DFT results

Q: What does PET-OMat-S (machine-learned potential) give for V4NiRh3 (Amm2)?
A: The mixing energy relative to VRh and VNi in the Cmmm structure is 6.522 meV atom⁻¹.